Calculated properties

Pd<sub>8</sub>Al<sub>2</sub>Sb (C2/m, monoclinic) by DFT (r2SCAN) → DOS(E<sub>F</sub>) 0.37 per eV per atom
Y<sub>3</sub>RhPd<sub>2</sub> (Cmmm, orthorhombic) by DFT (r2SCAN) → DOS(E<sub>F</sub>) 0.50 per eV per atom
ZrBi4 (I-42m) by r2SCAN+rVV10 → DOS(E<sub>F</sub>) 0.53 per eV per atom
MgZn5Ga6 (P2/m) by DFT (r2SCAN) → DOS(E<sub>F</sub>) 0.32 per eV per atom
LaIrPtAl<sub>5</sub> (Imm2, orthorhombic) by DFT (r2SCAN) → DOS(E<sub>F</sub>) 0.31 per eV per atom
Y<sub>5</sub>ScIn<sub>6</sub> (Immm, orthorhombic) by DFT (r2SCAN) → DOS(E<sub>F</sub>) 0.51 per eV per atom
Zr<sub>3</sub>Zn<sub>2</sub> (C2/m, monoclinic) by DFT (r2SCAN) → DOS(E<sub>F</sub>) 0.61 per eV per atom
Ni<sub>3</sub>PdTe<sub>8</sub> (C2/m, monoclinic) by r2SCAN+rVV10 → DOS(E<sub>F</sub>) 0.51 per eV per atom